Simulation summary

aqueous cleavage of the Al-O bond of Al(OH)2(H2O)-OSi(OH)3 (a cluster model of a silicate of Al) by acetic acid, explicit solvation by 3 extra H2O, etchant conc. 1 M, alternate mechanism to the lowest found, via initial addition of the new ligand to the metal / LC-ωPBE-D3(BJ)/SMD//B3LYP-D4 (remark: this method missed its lab check; the metal has fewer neighbors than in many solids, so may react far more easily than its film; the metal may hold too few waters; ωB97M-V's barriers on metals are below measured ones; forms with a further bridge, which can be much lower, were left out) / Gibbs energy barrier at 25 °C (largest rise from the reactants or any minimum reached first) 45.9 kJ/mol
reaction Rh(acac)(cod)(g) → Rh(s) + 11/2 C2H2(g) + 2 CO(g) + 4 H2(g), acac: acetylacetonate, cod: 1,5-cyclooctadiene / CCSD(T) with measured sublimation enthalpies / reaction enthalpy at 298 K 13.63 eV
antipolar orthorhombic Pbca Hf0.5Zr0.5O2 with a strontium cation fraction of 3.12% and a compensating oxygen-vacancy concentration of 1.56% of O sites, +1% biaxial strain relative to the polar phase's (001) plane, lowest-energy orientation for this phase, one Zr16Hf15SrO63 SQS cell / r2SCAN (remark: not checked against measurements) / shortest edge of the pseudocubic cell 5.007 Å / middle edge of the pseudocubic cell 5.108 Å / longest edge of the pseudocubic cell 5.331 Å
gaseous PH2SiBr3 / ωB97X-D3(BJ) / dipole moment 1.30 D
SiMe3Cl adsorbed on Ge(100)-(2×1), with one SH and one H on each dimer, and every SH on the same side of the row, intact molecule, surface coverage 0.78 nm^-2 / RPBE-D3//r²SCAN+rVV10 (remark: not checked against measurements) / adsorption energy (negative if bound) -0.39 eV
copper dialuminide (space group #140), Cl randomly substituted for Al, 2.9 per 100 lattice sites, or 4% of the Al sites / PBEsol (remark: many defects may have changed form on relaxing) / typical distance from Cl to the nearest Cl 5.47 Å / typical distance from Cl to the nearest Cu 2.76 Å / typical distance from Cl to the nearest Al 2.41 Å / typical distance from Cu to the nearest Cu 2.42 Å / typical distance from Cu to the nearest Al 2.51 Å / typical distance from Al to the nearest Al 2.71 Å
bare β-Ga2O3(010), ordered monolayer of the sulfonic acid C18H38O3S (R-SO3H → RSO3* + H*, R = octadecyl, H* on a surface anion), molecular coverage 2.91 nm⁻², 2 per periodic cell / r²SCAN+rVV10 on rev-vdW-DF2 geometries (remark: not checked against measurements; the uncoated surface has a lower, rebuilt form) / reaction energy per molecule (from the uncoated surface and the gas, negative if favourable) -4.63 eV
amorphous phase of In-Ga-Zn-O with 1:3:2 cation stoichiometry, Zn atom (bonded to 5 O; to 4 O without the defect; 3.65 Å from the defect) at interstitial H (charge -1; as a hydroxyl; nearest metals Ga at 2.3 Å, Zn at 2.4 Å, Zn at 2.7 Å, In at 2.8 Å and Ga at 2.8 Å) / HSE06 on r²SCAN geometries (remark: such values missed their lab check; a learned potential made the glass; metals trap two of the electrons, and in HSE06 such forms are almost never as stable as charge +1; includes a lasting rearrangement of the glass) / quadrupole coupling C_Q of ⁶⁷Zn -26.7 MHz
bixbyite In2O3 (space group Ia-3), As on O's site, net spin 1 μB at charge +2 and 0 μB at charge +1 / DD-r²SCAN (remark: it has rearranged away from the named sites; one charge is never the lowest (negative U); the host also self-traps holes; such values missed their lab check) / vertical emission energy if radiative (hole capture at charge +1) 1.19 eV / vertical photoionization energy (hole release from charge +2) 2.85 eV
a-SiO2 with 4.1 F atoms/nm², etch step (*O)SiF3 + CF2(g) → SiF3-CF2-*O (CF2 inserting into the Si-O back bond; once the site has reacted with 2 HF), site Si initially bonded to F (1.56 Å), F (1.57 Å), F (1.57 Å) and O (1.60 Å), breaking the 1.60 Å bond, 1.45 nm² cell / rev-vdW-DF2//r²SCAN+rVV10 (remark: r2SCAN+rVV10 missed its lab check on barriers; one patch of a glass that a learned potential made; one site of one small amorphous model; the surface is metastable, as it has a lower form) / activation barrier (from the adsorbed state) 0.83 eV / transition-state energy (relative to the separated reactants) 0.59 eV / reverse barrier 1.00 eV / overall barrier (largest rise from any state to a later one) 0.83 eV
O_i near the HfO2/GaN(0001) interface, 3.3 Å into the GaN from interface 1, the Ga face, (0001), of GaN against HfO2, bonded to 4 Ga at charge +2, bonded to 2 Ga + 1 N at charge 0, Fermi level at the VBM of GaN, against O2 molecules / HISS (remark: one site in one model; not checked against measurements) / formation energy (charge 0) 1.61 eV
reaction CoI* → Co* + I* on the Co/Si-terminated CoSi2(110) surface / r²SCAN+rVV10//rev-vdW-DF2 (remark: the same calculation in rev-vdW-DF2 missed its lab check) / activation barrier from the adsorbed reactant 0.36 eV